crystal; symmetry; theory; shear modulus [GPa]; Young's modulus [GPa]; Poisson ratio; density [g/cm³]; hydrostatic bulk modulus [GPa]; universal anisotropy index
Ag2RhLa; I4/mmm; DFT-r2SCAN; 28.8; 78.6; 0.36; 9.54; 94.7; 3.2